Simulation summary

Pb4S2SeTe [Pmm2] | r²SCAN | calculated VBM–CBM gap: 0.41 eV